DFT results

SCAN predicts that AlGa3As4 [Pm-3m, cubic] has an energy of mixing from AlAs and GaAs in the Fm-3m structure of 2.705 meV/atom.